{"compound": "NbAsS", "space_group": "Immm", "system": "+3% uniaxial strain along [001]", "method": "PBEsol", "frequency of the lowest Γ-point optical mode (negative values denote imaginary frequencies) [1/cm]": 36.11}
{"compound": "SrMgAg2In2", "space_group": "P-3m1, #164", "system": "+1.5% shear strain between [1-100] and [0001]", "method": "HSE06", "frequency of the lowest Γ-point optical mode (negative values denote imaginary frequencies) [1/cm]": 46.71}
{"compound": "ZnSc2InN", "space_group": "P4/mmm, #123", "system": "on the lattice of MgSc2InN", "method": "N12", "frequency of the lowest Γ-point optical mode (negative values denote imaginary frequencies) [1/cm]": 57.29}
{"compound": "CdY2Ag", "space_group": "P4/mmm", "system": "+2.4% biaxial strain in the (001) plane", "method": "MACE-MPA-0 (machine-learned potential)", "frequency of the lowest Γ-point optical mode (negative values denote imaginary frequencies) [1/cm]": 74.62}
{"compound": "Y2ZrAg3", "space_group": "P-3m1", "method": "PET-OMat-S (machine-learned potential)", "frequency of the lowest Γ-point optical mode (negative values denote imaginary frequencies) [1/cm]": 51.74}
{"compound": "Na3AuC4N4", "space_group": "R3c, #161", "method": "r2SCAN", "frequency of the lowest Γ-point optical mode (negative values denote imaginary frequencies) [1/cm]": 26.94, "average high-frequency dielectric constant": 2.740, "mean long-wavelength refractive index": 1.655, "refractive index difference n_e − n_o": -0.054}
{"compound": "BaFeRhP2", "space_group": "I-4m2, #119", "system": "-0.5% uniaxial strain along [001]", "method": "r2SCAN", "frequency of the lowest Γ-point optical mode (negative values denote imaginary frequencies) [1/cm]": 87.47}
{"compound": "BeZnGe2Sb3P", "space_group": "P1, #1", "method": "PET-OMat-S (machine-learned potential)", "frequency of the lowest Γ-point optical mode (negative values denote imaginary frequencies) [1/cm]": 67.58}
{"compound": "CuScSiTe4", "space_group": "I-4, #82", "method": "PBEsol", "frequency of the lowest Γ-point optical mode (negative values denote imaginary frequencies) [1/cm]": 36.26}
{"compound": "CdSnS2", "space_group": "C2/m, #12", "system": "on the lattice of PbSnS2", "method": "r2SCAN", "frequency of the lowest Γ-point optical mode (negative values denote imaginary frequencies) [1/cm]": -100.4}
{"compound": "Al2In2PAsSb2", "space_group": "Fmm2, #42", "method": "HSEsol", "frequency of the lowest Γ-point optical mode (negative values denote imaginary frequencies) [1/cm]": 64.17}
{"compound": "GeS2", "space_group": "Pna21", "system": "on the lattice of SiS2", "method": "PBEsol", "frequency of the lowest Γ-point optical mode (negative values denote imaginary frequencies) [1/cm]": 69.60, "average high-frequency dielectric constant": 6.983, "mean long-wavelength refractive index": 2.643, "observed": "unstrained GeS2 (amorphous): refractive index = 2.1635 (at 532 nm)"}
{"compound": "BaLa2O4", "space_group": "Cmcm, #63", "method": "r2SCAN", "frequency of the lowest Γ-point optical mode (negative values denote imaginary frequencies) [1/cm]": 30.60, "lattice thermal conductivity (κ_xx + κ_yy + κ_zz)/3 at 300 K [W/m-K]": 3.463, "directionally averaged lattice thermal conductivity at 300 K without isotope scattering [W/m-K]": 3.467}
{"compound": "LaAgSi", "space_group": "I4_1md, #109", "system": "+2.4% biaxial strain in the (001) plane", "method": "PET-MAD-S 1.6 (machine-learned potential)", "frequency of the lowest Γ-point optical mode (negative values denote imaginary frequencies) [1/cm]": 62.64}
{"compound": "HfRhNiCu", "space_group": "Pmmm, #47", "system": "+1.6% biaxial strain in the (001) plane, other dimensions held", "method": "PET-OMat-S (machine-learned potential)", "frequency of the lowest Γ-point optical mode (negative values denote imaginary frequencies) [1/cm]": 124.4}
{"compound": "La2OSeF2", "space_group": "R-3m, #166", "method": "PBEsol", "frequency of the lowest Γ-point optical mode (negative values denote imaginary frequencies) [1/cm]": 55.66, "average high-frequency dielectric constant": 5.027, "mean long-wavelength refractive index": 2.242, "refractive index difference n_e − n_o": -0.056}